Computed values

AuGeTe in P21/c; r²SCAN+rVV10; theoretical Eg (with SOC) 0.00 eV
Ta4FeAl in P4/mcc; r²SCAN + SOC; mL(Fe) with spins along the c direction 0.081 Bohr magnetons; orbital moment per Fe atom (M ∥ a) 0.031 Bohr magnetons
MgMn12O24Zn6 in P1; r²SCAN+U; volume per atom 10.8 Å³ per atom
BeF4FrLi in P21/c; r2SCAN; theoretical smallest valence-to-conduction band separation at the same k-point 7.45 eV; theoretical Eg (with SOC) 7.36 eV; theoretical SOC-corrected minimum direct gap 7.40 eV